DFT results

## Ge3Te2Se (Pnma, orthorhombic)
r2SCAN+rVV10 results
volume: 27 Å³/atom

## CuGaAl (F-43m)
r2SCAN, from the optical spectrum results
plasma energy of the free electrons: 8.42 eV

## (110) AgZnIn4 surface (P4/nbm, tetragonal)
r²SCAN results
work function: 4.2 eV

## (100) Li2MgSiTe4 surface (I-4, tetragonal)
r²SCAN results
ionization energy: 5.7 eV

## InTaCl3 (R-3)
HSE results
calculated band gap: 1.0 eV

## Sr3V2WO9 (P4/mmm)
r²SCAN results
width of the clear window above the lowest plasmon: 0.25 eV
chroma C*: 22
lightness L*: 46
redness a*: -5
yellowness b*: 21
least plasma energy over polarisations: 2.36 eV

## ordered AlAs0.5P0.5 (P-4m2, tetragonal)
r2SCANh results
calculated band gap: 2.0 eV

## Hg2CdZnSe4 (I-4, tetragonal), temperature: 300
r2SCAN+rVV10 results
lattice thermal conductivity in its best direction at 300 K by the Boltzmann equation in r2SCAN: 0.58 W/(m K)
mean lattice thermal conductivity with one isotope of each element at 300 K by the Boltzmann equation in r2SCAN: 0.57 W/(m K)
share of the heat-carrying phonons' scattering that is by four-phonon collisions in r2SCAN with dispersion forces at 300 K: 37 %
free path beyond which half of the heat is carried at 300 K by the Boltzmann equation in r2SCAN: 6.8 nm
lattice thermal conductivity along a at 300 K by the Boltzmann equation in r2SCAN: 0.58 W/(m K)
lattice thermal conductivity along b at 300 K by the Boltzmann equation in r2SCAN: 0.58 W/(m K)

## Sc3AsSe3 (Pm-3m, cubic)
HSE results
calculated least direct gap: 0.24 eV

## SrZrN2 (R-3m)
TASK results
calculated excess of the least direct gap over the band gap in TASK: 0.52 eV

## VO (P63/mmc, hexagonal), temperature: 300
r²SCAN results
share of the heat-carrying phonons' scattering that is by four-phonon collisions at 300 K by the Boltzmann equation in r2SCAN: 3.7 %
free path beyond which half of the heat is carried at 300 K by the Boltzmann equation in r2SCAN: 115.6 nm

## PbAuF5 (C2/c, monoclinic)
r2SCAN+rVV10 results
calculated band gap: 1.7 eV

## Bi2O3 (C2/c, monoclinic)
r2SCAN+rVV10 results
net moment: 0.0 μB/atom

## PtS2 (R-3m), (0001) surface
r2SCAN+rVV10 results
surface energy: 0.2 J/m2

## Tm2TeS2 (Immm, orthorhombic)
r2SCAN+rVV10 results
energy of formation: -2.2 eV/atom

## Gd3LuGe4O14 (R-3m, rhombohedral), temperature: 300
Boltzmann equation in r2SCAN results
mean width of the phonons, as a share of their frequency, at 300 K by the Boltzmann equation in r2SCAN: 2.86 %
share of the lattice thermal conductivity that is tunnelling between modes at 300 K by the Boltzmann equation in r2SCAN: 15.92 %

## C18H5 (P2/m, monoclinic), carriers: holes
HSE results
hole mass in HSE06, in the lightest direction: 0.11 mₑ
density-of-states mass of the holes in HSE06: 0.92 mₑ
assured density-of-states mass of the holes in HSE06: 0.92 mₑ
complexity factor of the holes in HSE06: 5.0
assured complexity factor of the holes in HSE06: 5.0
least vertical distance from the holes' band to the next, near its edge, in HSE06: 0.28 eV

## NaSmGeO4 (Pnma, orthorhombic)
HSE results
remark: 4f levels left out
calculated band gap: 5.4 eV

## Al2Ge2O7 (C2/c, monoclinic), temperature: 300
r²SCAN results
lattice thermal conductivity in its best direction at 300 K by the Boltzmann equation in r2SCAN: 12.05 W/(m K)
mean lattice thermal conductivity with one isotope of each element at 300 K by the Boltzmann equation in r2SCAN: 12.00 W/(m K)
share of the heat-carrying phonons' scattering that is by four-phonon collisions at 300 K by the Boltzmann equation in r2SCAN: 9.4 %
free path beyond which half of the heat is carried at 300 K by the Boltzmann equation in r2SCAN: 110.7 nm
lattice thermal conductivity along a at 300 K by the Boltzmann equation in r2SCAN: 11.79 W/(m K)
lattice thermal conductivity along b at 300 K by the Boltzmann equation in r2SCAN: 12.00 W/(m K)

## MgSnAsP (R3m)
r²SCAN results
shear modulus: 40 GPa
Young's modulus: 101 GPa

## Al2H3F3 (R32, rhombohedral)
r²SCAN results
volume: 10 Å³/atom

## MgGeSb2 (I-42d, tetragonal)
DD-RSH-CAM with spin-orbit coupling results
calculated band gap: 0.9 eV

## V4C2P (Cmcm, orthorhombic)
r²SCAN results
density: 5.76 g/cm³
energy above competing phases: 37 meV/atom
cohesive energy: 6.05 eV/atom
states at Fermi level: 0.62 per eV per atom

## Co4SiP3 (Pm)
r²SCAN results
shear modulus: 128 GPa
Young's modulus: 320 GPa

## Cs2CoUO6 (Immm, orthorhombic)
r2SCAN+U results
calculated least direct gap: 1.25 eV
calculated band gap with spin-orbit coupling: 0.93 eV

## TiMnFeSi (F-43m, cubic)
phonons alone in PBEsol, with the spins held in order, at 300 K results
phonon-limited resistivity at 300 K: 25.87 μΩ cm

## LiCu2As (F-43m, cubic)
GGA-PBEsol results
volume: 13 Å³/atom

## (101) CaNiC surface (P42/mmc, tetragonal)
r²SCAN results
surface energy: 1.4 J/m2

## cubic ScN
r²SCAN results
shear modulus: 169 GPa
Young's modulus: 401 GPa

## Be2SiSe4 (I-42m, tetragonal)
r²SCAN results
energy of formation: -0.7 eV/atom

## LiScTi2O6 (R3, rhombohedral), temperature: 300
r²SCAN results
lattice thermal conductivity along c at 300 K by the Boltzmann equation in r2SCAN: 4.93 W/(m K)

## Rb7Pb7O9(BO3) (R3, rhombohedral)
r²SCAN results
net moment: 0.0 μB/atom